DFT results

- germanium at the Σ5 (310)[001] symmetric tilt grain boundary in bcc molybdenum, 1 solute atom per 0.78 nm²: RPBE (remark: only its sign in r2SCAN was checked against measurements) Rice-Wang change in the work of separation per solute atom (negative if embrittling) (solute left where the cleavage finds it) -1.47 eV
- substitutional Mo on the Hf site in amorphous Hf41Si11N48, unweighted average over sites: PBEsol on r2SCAN geometries (remark: not checked against measurements; a learned potential made the glass; some hops differ from the host atom's; sites were chosen for an easy hop of the host's atom) binding energy to a neighbouring Hf vacancy (positive if they attract) -0.27 eV
- β-Si3N4(0001) with F and NH coverages of 6.0 and 6.0 nm⁻², respectively, etch step (*N)SiF3 + *Si-F → *N-*Si + SiF4(g), where the two that stay were already bonded before the step (SiF4 leaving, with a neighbour's F; once the site has reacted with 2 HF), surface area of 1.50 nm² per cell: ωB97M-V//r2SCAN+rVV10 with a CCSD(T) cluster correction (remark: r2SCAN+rVV10 missed its lab check on desorption) reaction energy (to the separated products) 3.18 eV
- pair of neutral Kr and I atoms in vacuum, b = 0 trajectory on the lowest electronic state found, as a function of relative translational energy: scalar-relativistic LDA (remark: not checked against measurements) distance of closest approach (at 1 eV) 2.451 Å, distance of closest approach (at 3 eV) 2.212 Å, distance of closest approach (at 10 eV) 1.891 Å, distance of closest approach (at 30 eV) 1.571 Å, distance of closest approach (at 100 eV) 1.236 Å, distance of closest approach (at 300 eV) 0.948 Å
- reaction Ru(acac)* → Ru* + acac* on Ru(0001), acac: acetylacetonate: harmonic transition-state theory on optB88-vdW//rev-vdW-DF2 (remark: the same calculation in rev-vdW-DF2 missed its lab check on barriers) log10 of the forward rate constant in s⁻¹ (200 °C) 5.5, log10 of the forward rate constant in s⁻¹ (300 °C) 6.6, log10 of the forward rate constant in s⁻¹ (400 °C) 7.4, log10 of the backward rate constant in s⁻¹ (300 °C, per site at unit coverages) 7.7
- O⁺ fragment ion production via e⁻ + TaOF3 → TaF3 + O⁺ + 2e⁻ in the gas phase: r2SCAN-D4//ωB97X-D3(BJ) (remark: not checked against measurements) thermochemical threshold energy at 0 K 21.93 eV
- gas-phase reaction AlCpCl2 → AlCpCl + Cl: PBE0-D3(BJ) Al-Cl distance to the leaving ligand in the reactant 2.120 Å, total Wiberg-Mayer bond order to the leaving ligand 0.88, relaxed force constant of the bond that breaks 224 N/m, Bader charge on the leaving ligand in the reactant -0.83 e, electronic dissociation energy to unrelaxed fragments 475 kJ/mol
- organosilicate glass (SiCOH) with one methyl group to three Si (modelled as Si30C10O55H30), reaction Si-CH3 + H2O → Si-OH + CH4 of one molecule with one Si-CH3 bond, at one 1.83 Å bond picked for a low transition state, with the attacked Si bonded to 3 O and 1 C, and the leaving C to 3 H and 1 Si at angles of 110°, 111° and 112° to the bond, in the product: r2SCAN+rVV10 (remark: the glass is a bond-switching model) distance from the attacked Si to the molecule's O 1.61 Å
- monoclinic ZrO2, copper substitutional on zirconium: HSE06 (remark: less sure for a partly filled d or f shell; a charge may not be stable; the host's gap may be too narrow; this method missed its lab check) transition level above valence band (+2/+1) 0.72 eV, transition level below conduction band (+2/+1) 4.55 eV
- BHF2* → BHF* + F* on Ir(211): rev-vdW-DF2 (remark: this method missed its lab check; only an estimate, as no saddle converged) activation barrier from the adsorbed reactant 0.36 eV, energy of the transition state relative to the gas-phase reactant 0.14 eV
- hydrogen-passivated silicon (110) surface outside the reaction site, reaction Br* + H* → HBr(g) (recombinative desorption) at two bonded surface atoms (Ge-Br and Ge-H), A = 1.25 nm² per surface cell: HSE06-D3(BJ)//r2SCAN+rVV10 with a ωB97M-V cluster correction (remark: r2SCAN+rVV10 missed its lab check on barriers) activation barrier 2.18 eV, reverse barrier (from the adsorbed products) 0.13 eV, overall barrier (largest rise from any state to a later one, desorption included) 2.44 eV
- amorphous SiO2 with 4.1 OH per nm², inhibitor layer of chlorotrimethylsilane (bound by SiMe3Cl + H* → SiC3H9* + HCl), 1.45 nm² cell: ωB97M-V//r2SCAN+rVV10 (remark: r2SCAN+rVV10 missed its lab check on layers' densities and losses; one patch of a glass that a learned potential made; the slab has a lower form; this layer may not form) reaction energy per added molecule (from 0 to 0.7 per nm²) -0.39 eV, reaction energy per added molecule (from 0.7 to 1.4 per nm²) -0.40 eV, reaction energy per added molecule (from 1.4 to 2.1 per nm²) -0.20 eV, reaction energy per added molecule (from 2.1 to 2.8 per nm²) -0.04 eV, reaction energy per added molecule (from 2.8 to 3.4 per nm²) 0.04 eV
- Ga2O3 (amorphous), H atom (of a hydroxyl; nearest O at 0.972 and 2.12 Å; its O has Ga at 1.92 Å (which has 5 O), Ga at 1.99 Å (6 O)) at interstitial H (charge -1; as a hydroxyl; nearest metals Ga at 2.3 Å, Ga at 2.5 Å, Ga at 2.6 Å, Ga at 2.9 Å and Ga at 3.2 Å): r2SCAN (remark: such values missed their lab check, which had only other elements; a learned potential made the glass; metals trap two of the electrons, and in HSE06 such forms are almost never as stable as charge +1; includes a lasting rearrangement of the glass) quadrupole coupling C_Q of ²H 0.276 MHz, field-gradient asymmetry η 0.06
- cubic Mo3Si (space group Pm-3n, #223), V_Mo–H complex: r2SCAN+rVV10 on rescaled r2SCAN geometries (remark: not checked against measurements) log10 of the vacancies per host atom needed to trap half of the H (100 °C) -15.8, log10 of the vacancies per host atom needed to trap half of the H (400 °C) -8.9, log10 of the vacancies per host atom needed to trap half of the H (800 °C) -5.6
- cubic C (space group Fd-3m, #227), substitutional lanthanum dopant, charge state -1, free-carrier scattering neglected: r2SCAN + T-matrix and Boltzmann transport (remark: this method missed its lab check on dopants that give free carriers) lattice thermal conductivity at 300 K (1e17 defects/cm³) 2330 W/(m K), lattice thermal conductivity at 300 K (1e18 defects/cm³) 2150 W/(m K), lattice thermal conductivity at 300 K (1e19 defects/cm³) 1340 W/(m K), lattice thermal conductivity at 300 K (1e20 defects/cm³) 372 W/(m K)
- a-Al2O3 with a surface OH coverage of 7.2 per nm², reaction O-H* + Si(nPr)Cl3 → O-Si(nPr)Cl2* + HCl (Si(nPr)Cl3 = trichloro(propyl)silane), A = 1.11 nm² per cell: optB88-vdW//r2SCAN+rVV10 (remark: not checked against measurements; one patch of a glass that a learned potential made; other bonds change too; the slab has a lower form) reaction energy (from the separated reactants to the adsorbed products) -1.56 eV, reaction energy (from the separated reactants to the separated products) -1.07 eV, desorption energy of the gaseous product 0.49 eV
- AlN(10-10) with NH2 and H coadsorbed on all surface Al and N sites, respectively (one per site), reaction N-AlMe(OiPr)* + N → N-AlMe(OCMe2)* + NH (hydrogen abstraction by a radical; following N-H* + AlMe2(OiPr) → N-AlMe(OiPr)* + CH4; the grafted Al is bonded to one N and one NH2 of the surface), in-plane supercell area of 0.93 nm²: r2SCAN+rVV10 zero-point correction to the activation barrier (from the adsorbed state) -0.18 eV, zero-point correction to the transition-state energy (relative to the separated reactants) -0.18 eV, zero-point correction to the reaction energy (from the separated reactants to the separated products) -0.17 eV
- reaction SiH2N(CH3)2* → N(CH3)2* + SiH2* on Ru/Si-terminated CsCl-type RuSi(110): rev-vdW-DF2 (remark: not checked against measurements) reaction energy (each species adsorbed separately) 1.01 eV
- reaction Ru(s) + SiH(CH3)3(g) → RuSi(s) + 1/2 C(s) + 5/2 CH4(g): rev-vdW-DF2 (remark: not checked against measurements) electronic reaction energy -1.58 eV, reaction free energy with each gas at 1 bar (200 °C) -2.31 eV, reaction free energy with each gas at 1 bar (300 °C) -2.47 eV, reaction free energy with each gas at 1 bar (400 °C) -2.61 eV
- gas-phase fragmentation of YCl2I⁺ to Cl⁺ and neutral YClI: ωB97M-V//ωB97X-D3(BJ) (remark: not checked against measurements) dissociation energy at 0 K 8.88 eV
- (0001) surface of wurtzite CoO bearing 5.7 bridging OH groups per square nanometre, representing cobalt native oxide, reaction Ru(EtCp)2 → C14H17Ru* + H* (by C-H scission; Ru(EtCp)2 = bis(ethylcyclopentadienyl)ruthenium) at a full inhibitor layer of acetic acid (bound by AcOH + OH* → C2H3O2* + H2O; 5.7 per nm²), A = 1.40 nm² per cell: rev-vdW-DF2//r2SCAN+rVV10 (remark: not checked against measurements; a higher saddle may lie on the way; this method nearly closes the oxide's gap) transition-state energy (relative to the separated reactants) 2.07 eV, activation barrier (from the adsorbed state) 2.62 eV, shift of the transition-state energy by the inhibitor (inhibited less uninhibited surface, each at its best site) 1.87 eV
- layer of adsorbed C2H5C5H4 on a Co(0001) slab, in-plane cell area 1.33 nm²: rev-vdW-DF2 (remark: at best metastable in rev-vdW-DF2; a forced packing, past saturation) work function (4.5 per nm²) 3.80 eV, mean Bader charge per adsorbate (4.5 per nm²) -0.50 e
- Si vacancy near the heterointerface of Si0.75Ge0.25 coherently grown on Si(001), 0.7 Å into the Si from interface 1, at a site bonded to 4 Si: HSE06 (remark: one site in one model) net spin moment (charge state -1) 1 μB, shortest distance across the vacancy, Si-Si (charge state -1) 2.72 Å, largest Hirshfeld spin of one atom, on Si (charge state -1) 0.26 μB
- the 180° domain wall on (10-10) in wurtzite MgTe, the zigzag inversion boundary IDB*, at -3% biaxial strain across the polar axis: r2SCAN+rVV10 (remark: not checked against measurements; small changes of the gap are unreliable) calculated band gap (of a single domain, on the supercell's k-mesh) 3.09 eV, calculated band gap (with the walls, on the supercell's k-mesh) 3.11 eV, valence band edge relative to a single domain's 0.01 eV, conduction band edge relative to a single domain's 0.03 eV
- amorphous 1:2:1 indium-gallium-zinc oxide, O vacancy holding one H (charge 0; as H on metal; the missing O was bonded to 1 In, 1 Ga and 1 Zn; nearest metals In at 2.0 Å, Zn at 2.1 Å, Ga at 2.5 Å, Ga at 3.2 Å and Zn at 3.5 Å): HSE06 (remark: not checked against measurements; a learned potential made the glass) energy relative to the mean of the two neighbouring charge states (positive if this form is never stable) 1.09 eV
- Gd-doped antipolar orthorhombic Pbca ZrO2 with 6.25% Gd on the cation sites and 1.56% charge-compensating O vacancies on the O sites, coherent with the (111) plane of the polar phase at 0% biaxial strain, in its own most stable orientation, one SQS supercell (Zr30Gd2O63): PBEsol (remark: not checked against measurements) shortest edge of the pseudocubic cell 5.050 Å, middle edge of the pseudocubic cell 5.107 Å, longest edge of the pseudocubic cell 5.260 Å
- a-Al2O3/a-InGaZn4O7 interface with a nearby oxygen vacancy, with the Fermi level at the a-InGaZn4O7 VBM and O2 molecules as reference state, 6.7 Å into a-InGaZn4O7 from interface 2, bonds to 1 gallium, 1 indium and 1 zinc: HISS (remark: one site in one model; not converged with the cell's size; a lower structure may be missing; not checked against measurements) formation energy (charge +2) -0.65 eV
- interstitial O in a stack of amorphous Al2O3 between W(110) electrodes, 3.5 Å inside the electrode from interface 1, 8.8×10¹³ per cm²: r2SCAN (remark: one site in one model) length of the O atom's shortest bond, to W 1.95 Å
- pair of neutral Mg and Ti atoms in vacuum, energetically lowest electronic state obtained: scalar-relativistic r2SCAN highest occupied orbital energy (1.6 Å apart) -2.91 eV, highest occupied orbital energy (1.8 Å apart) -3.03 eV, highest occupied orbital energy (2 Å apart) -3.37 eV, highest occupied orbital energy (2.2 Å apart) -3.52 eV, highest occupied orbital energy (2.4 Å apart) -3.60 eV, highest occupied orbital energy (2.6 Å apart) -3.45 eV
- bare amorphous InGaZnO4, C atom (bonded to 2 H, C and Zn) of intact adsorbed ZnEt2, coverage 0.86 per nm²: r2SCAN on r2SCAN+rVV10 geometries (remark: one small patch, and a learned potential made the glass; at best metastable, as a reacted form is lower) Bader charge of C (ground state) -0.28 e, Bader charge of C (with the core hole, counting its charge) -1.15 e, adsorbate's gain of Bader electrons with the core hole (which overstates the charge transfer) 0.14
- Si, substitutional iron dopant, charge +1, spin 3/2, about Cs symmetry, nucleus: Si with 4 Si at 2.36 to 2.38 Å, 3.8 Å from the atom with the most spin, mean of 2 alike: r2SCAN on HSE06 geometries (remark: not fully relaxed; another electronic state than HSE06's; may be spin-contaminated; sensitive to the k-mesh; the isotropic part lacks core polarization) isotropic ²⁹Si hyperfine coupling a -4.24 MHz, axial ²⁹Si hyperfine coupling b (A∥ = a + 2b) -0.48 MHz
- c-In2O3, selenium substitutional on oxygen, charge state +2: r2SCAN Bader charge of O (one atom 1.8 Å from the defect's centre) -1.11 e, Bader charge of In (one atom 2.4 Å from the defect's centre) 1.75 e, Bader charge of In (mean over 2 atoms 2.7 Å from the defect's centre) 1.85 e, Bader charge of O (mean over 2 atoms 3.0 Å from the defect's centre) -1.27 e, Bader charge of O (one atom 3.1 Å from the defect's centre) -1.28 e, Bader charge of In (one atom 3.2 Å from the defect's centre) 1.87 e